Compound; Space group; Method; Fermi-level density of states g(E_F) in the presence of SOC [per eV per atom]
Ni7SbP2; I4/mmm; r²SCAN; 0.62